Computed values

tetragonal palladium nickel silicide (PdNiSi) in P4/nmm / GGA-PBEsol / lowest optical phonon at the zone centre (negative if imaginary): 128.6 cm⁻¹
trigonal magnesium mercury zinc sulfide (Mg2Hg3ZnS6) in P3m1 / GGA-PBEsol / lowest optical phonon at the zone centre (negative if imaginary): 18.32 cm⁻¹
rhombohedral Ta7Mo intermetallic in R-3m / PET-OMat-S (machine-learned potential) / lowest optical phonon at the zone centre (negative if imaginary): 74.65 cm⁻¹
trigonal Nb4W3Mo2 intermetallic in P-3m1 / HSE / lowest optical phonon at the zone centre (negative if imaginary): 112.9 cm⁻¹
tetragonal silver cadmium germanide (Ag6CdGe) in P4/mmm / PET-OMat-S (machine-learned potential) / lowest optical phonon at the zone centre (negative if imaginary): 60.82 cm⁻¹
CdV2O6 in Amm2 / MACE-MPA-0+D3(BJ) (machine-learned potential) / lowest optical phonon at the zone centre (negative if imaginary): 44.43 cm⁻¹
Pd5Mg in C2/m / EAM (force field) / lowest optical phonon at the zone centre (negative if imaginary): 72.73 cm⁻¹
orthorhombic MnPt3Pd intermetallic in Imm2 / MACE-MPA-0 (machine-learned potential) (remark: not the ground state) / lowest optical phonon at the zone centre (negative if imaginary): 65.35 cm⁻¹
orthorhombic C4H6I2N2Zn in Cmcm, under 4 GPa / HSE06+D3(BJ) / lowest optical phonon at the zone centre (negative if imaginary): -279.1 cm⁻¹
In2B2Al3P7 in R3m / PET-OMat-S+D3(BJ) (machine-learned potential) / lowest optical phonon at the zone centre (negative if imaginary): 36.67 cm⁻¹
orthorhombic ordered YP0.25Sb0.75 in Cmmm / MACE-MPA-0 (machine-learned potential) / lowest optical phonon at the zone centre (negative if imaginary): 66.30 cm⁻¹
trigonal ordered Si0.5Ge0.5 in P-3m1 / PET-OMAD-S (machine-learned potential) / lowest optical phonon at the zone centre (negative if imaginary): 60.05 cm⁻¹